Simulation summary

| Crystal | Method | Remark | Atomic exchange rate per path, adatom with surface atom, at 25 °C [s⁻¹] | Atomic exchange rate per path, adatom with surface atom, at 100 °C [s⁻¹] | Atomic exchange rate per path, adatom with surface atom, at 250 °C [s⁻¹] | Atomic exchange rate per path, adatom with surface atom, at 400 °C [s⁻¹] |
|---|---|---|---|---|---|---|
| lone Ti atom adsorbed on Cu(110) with both in-plane lattice constants expanded by 1.5% | transition-state theory on RPBE with r2SCAN+rVV10's prefactor | not checked against measurements; the adatom is metastable, as it's lower once it enters or rearranges the surface; the prefactor is assumed, and may be tenfold off | 1.6e+09 | 7e+09 | 3.8e+10 | 9.7e+10 |
| a single Cu adatom on Al(111) with In in a quarter of its top layer | transition-state theory on r2SCAN+rVV10 | not checked against measurements; the adatom is metastable, as it's lower once it enters or rearranges the surface; the added element's arrangement is assumed; the prefactor is assumed, and may be tenfold off | 1.5e+06 | 3.9e+07 | 1.8e+09 | 1.6e+10 |